DFT results

interstitial hydrogen in amorphous gallium zinc oxide (Ga:Zn = 2:1), local coordination 2 Ga, mean of 4 sites
functional: HSE06
remark: a learned potential made the glass; not checked against measurements; in r2SCAN it would probably ionise first at some sites
minimum single-hop migration barrier of H among metal sites, q = -1: 0.81 eV

interstitial hydrogen in amorphous gallium zinc oxide (Ga:Zn = 1:5), mean of the values at the individual sites
functional: HSE06
remark: a learned potential made the glass; not checked against measurements
lowest single-hop barrier for proton transfer to another O, charge +1: 0.78 eV
minimum single-hop migration barrier of H among metal sites, q = -1: 0.82 eV

H interstitial in amorphous In-Ga-Zn-O (In:Ga:Zn = 4:2:3), mean of the values at the individual sites
functional: r2SCAN
remark: a learned potential made the glass; not checked against measurements
lowest single-hop barrier for proton transfer to another O, charge +1: 0.65 eV

an O vacancy holding one H in amorphous In-Zn oxide (In:Zn = 5:1), mean over sites
functional: HSE06 (relaxed in HSE06)
remark: a learned potential made the glass; not checked against measurements; only 10 of 21 sites gave a value; in r2SCAN it would probably ionise first at most sites
minimum single-hop migration barrier of H among metal sites, q = +1: 1.52 eV

V_OH defect (one H inside an O vacancy) in a-In-Ga-Zn-O with In:Ga:Zn = 5:1:3, mean over 4 sites with 2×In + 2×Zn around each
functional: HSE06
remark: a learned potential made the glass; not checked against measurements; in r2SCAN it would probably ionise first at some sites
minimum single-hop migration barrier of H among metal sites, q = +1: 1.38 eV
ΔE‡ of the lowest-barrier hop from H on metal to hydroxyl, defect charge +1: 1.48 eV

interstitial H in amorphous In-Zn oxide (In:Zn = 1:2), mean over 5 sites with 1 In + 2 Zn around the site
functional: HSE06
remark: a learned potential made the glass; not checked against measurements; in r2SCAN it would probably ionise first at some sites; a larger cell would probably lower r2SCAN's barrier at some sites
minimum single-hop migration barrier of H among metal sites, q = -1: 0.87 eV

interstitial H$_2$ molecule in 2:1:1 amorphous In-Ga-Zn oxide (ratio In:Ga:Zn), mean of void-adjacent sites
functional: HSE06 (relaxed in HSE06)
remark: a learned potential made the glass; not checked against measurements
minimum activation energy for one-step splitting of H$_2$ into one metal-bonded H and one OH group at charge 0: 0.53 eV
lowest single-hop migration barrier of H$_2$ in charge state 0: 0.97 eV

H interstitial in amorphous In-Ga-Zn-O (In:Ga:Zn = 2:1:2), averaged across 3 hydroxyl sites whose O is coordinated to 2 In and 1 Ga
functional: HSE06
remark: a learned potential made the glass; not checked against measurements
lowest single-hop barrier for proton transfer to another O, charge +1: 0.78 eV

O vacancy that has trapped two H in amorphous In–Ga–Zn oxide of composition In:Ga:Zn = 1:2:1, mean of the values at the individual sites
functional: HSE06
remark: a learned potential made the glass; not checked against measurements
lowest single-hop energy barrier to rearrangement of two cation-bound H into one cation-bound H and an OH group at net charge 0: 1.16 eV
minimum single-hop migration barrier of H among metal sites, q = 0: 0.66 eV

V_OH defect (one H inside an O vacancy) in a-In-Ga-Zn-O with In:Ga:Zn = 3:1:2, mean of the values at the individual sites
functional: HISS
remark: a learned potential made the glass; not checked against measurements; in r2SCAN it would probably ionise first at some sites
ΔE‡ of the lowest-barrier hop from H on metal to hydroxyl, defect charge +1: 1.44 eV
minimum single-hop migration barrier of H among metal sites, q = +1: 1.61 eV

interstitial hydrogen in amorphous indium gallium oxide (In:Ga = 1:2), mean of the values at the individual sites
functional: DD-PBE0
remark: a learned potential made the glass; not checked against measurements; in r2SCAN it would probably ionise first at some sites; a larger cell would probably lower r2SCAN's barrier at most sites
ΔE‡ of the lowest-barrier hop from H on metal to hydroxyl, defect charge -1: 1.33 eV

interstitial H in amorphous Ga2O3, mean over sites
functional: HSE06 (relaxed in HSE06)
remark: a learned potential made the glass; not checked against measurements; in r2SCAN it would probably ionise first at some sites
minimum single-hop migration barrier of H among metal sites, q = -1: 0.90 eV